Computed values

Compound & System & Theory & Remark & Result \\
\hline
a shorted capacitor of polar (Pca21) ZrO2 (001) between Mo(110) electrodes & 8 cation planes thick, bcc Mo strained to fit the film, abrupt single-domain model, polarization counted from cubic fluorite, with 1/2 O removed for each outermost cation at its top interface, polarized toward the top interface, at the interface that the polarization points toward & r2SCAN+rVV10 & not checked against measurements; the film reconstructed here & interface distance d from the film's terminal cations to the electrode's first atomic layer 2.46 Å; rumpling of the electrode's first atomic plane 0.28 Å; areal Bader charge density of the nearer half of the electrode -2.39 e/nm²; mean Bader charge on the outermost oxygen atoms of the film -1.28 e; maximum height of the film's O atoms above its outermost cation plane 0.96 Å \\
a shorted capacitor of tetragonal (P4mm) PbTiO3 (001) between Au(001) electrodes & 16 cation planes thick, ending in TiO2 below and PbO above, fcc Au strained to fit the film, abrupt single-domain model, polarized toward the top interface, at the interface that the polarization points toward & r2SCAN+rVV10 & not checked against measurements; the electrode is strained by up to 5.7% & interface distance d from the film's terminal cations to the electrode's first atomic layer 2.75 Å; rumpling of the electrode's first atomic plane 0.08 Å; areal Bader charge density of the nearer half of the electrode -1.88 e/nm²; mean Bader charge on the outermost oxygen atoms of the film -1.17 e; maximum height of the film's O atoms above its outermost cation plane -0.40 Å \\
a shorted capacitor of polar (Pca21) Hf0.5Zr0.5O2 (111) between Pt(111) electrodes & 6 cation planes thick, ordered alloy, fcc Pt strained to fit the film, abrupt single-domain model, polarization counted from cubic fluorite, with 1/2 N added for each outermost cation at its top interface, polarized toward the top interface, at the interface that the polarization points toward & r2SCAN+rVV10 & not checked against measurements; an electrode reconstructed & interface distance d from the film's terminal cations to the electrode's first atomic layer 3.39 Å; rumpling of the electrode's first atomic plane 0.27 Å; areal Bader charge density of the nearer half of the electrode 0.29 e/nm²; mean Bader charge on the outermost nitrogen atoms of the film -0.39 e; mean Bader charge on the outermost oxygen atoms of the film -1.28 e; maximum height of the film's N atoms above its outermost cation plane 1.67 Å \\
shorted metal-ferroelectric-metal structure of Pca2_1 Hf0.5Zr0.5O2(001) with O-terminated IrO2(100) as top and bottom electrodes & 8 cation planes thick, ordered alloy, rutile IrO2 strained to fit the film, abrupt single-domain model, polarization counted from cubic fluorite, with 1/2 O added and 1/2 H added for each outermost cation at its top interface, polarized toward the top interface, at the interface that the polarization points toward & r2SCAN+rVV10 & not checked against measurements; the film reconstructed here & interface distance d from the film's terminal cations to the electrode's first atomic layer 1.92 Å; rumpling of the electrode's first atomic plane 0.25 Å; areal Bader charge density of the nearer half of the electrode -1.13 e/nm²; mean Bader charge on the outermost hydrogen atoms of the film 0.64 e; mean Bader charge on the outermost oxygen atoms of the film -1.22 e; maximum height of the film's H atoms above its outermost cation plane 1.68 Å \\